1. Pb2MgSTeSe [Cm]: HSE06 (remark: doubtful: it includes the strain energy of another functional's geometry) heat of formation -0.73 eV atom⁻¹
2. Ca2Rh [Pnma, orthorhombic]: PET-OMat-S (machine-learned potential) heat of formation -0.31 eV atom⁻¹
3. MoAu2 [P6/mmm, hexagonal]: WC (remark: doubtful: it includes the strain energy of another functional's geometry) heat of formation 0.31 eV atom⁻¹
4. Sc2GaAl2N5 [I-4m2, tetragonal]: PET-OMat-S+D3(BJ) (machine-learned potential) heat of formation -1.39 eV atom⁻¹
5. TaVSi3C5 [Cm, monoclinic]: SevenNet-l3i5 (machine-learned potential) heat of formation -0.03 eV atom⁻¹
6. TaVSi2 [R-3m, rhombohedral]: r²SCAN heat of formation -0.01 eV atom⁻¹
7. MnGe [P6/mmm], spins ferromagnetic: r2SCAN+rVV10 heat of formation -0.15 eV atom⁻¹
8. TaCo [P4/nmm]: HSE06 (remark: doubtful: it includes the strain energy of another functional's geometry) heat of formation -0.21 eV atom⁻¹